Calculated properties

Within r2SCAN+rVV10, La₃CuSnSe₇ (P6₃, No. 173) is found to have a volume of 26 Å³ per atom.